First-principles data

With r2SCAN+rVV10, we obtain for the (001) surface plane of monoclinic MgMnF4 in C2/c, monoclinic (3.6 Å film) a magnetization M of 0.83 μB/atom.
With DFT (r2SCAN), we obtain for tetragonal FePt4 in I4/m, tetragonal a magnetization M of 0.96 μB/atom.
With HSEsol, we obtain for the (010) surface plane of monoclinic FeNb2O6 in C2/m, monoclinic (7.5 Å film) a magnetization M of 0.44 μB/atom.
With DFT (PBEsol), we obtain for tetragonal NiBiO4 in I41md, tetragonal a magnetization M of 0.14 μB/atom.
With DFT (PBEsol), we obtain for the (100) surface plane of tetragonal MgFe4Sn6 in I-42m, tetragonal (9.8 Å film) a magnetization M of 0.63 μB/atom.
Calculations on hexagonal CoPdNi2 in P-6m2, hexagonal with DFT (PBEsol) yield a magnetization M of 0.84 μB/atom.
Calculations on a (001)-oriented slab of RuFeIr3 (about 10 Å thick (on the ordered crystal's own axes), with Co for the outermost Ir) with DFT (PBEsol) yield a magnetization M of 0.55 μB/atom.
With DFT (PBEsol), we obtain for the (100) surface of MnNbO4 in I-4m2 (5.8 Å film) a magnetization M of 0.67 μB/atom.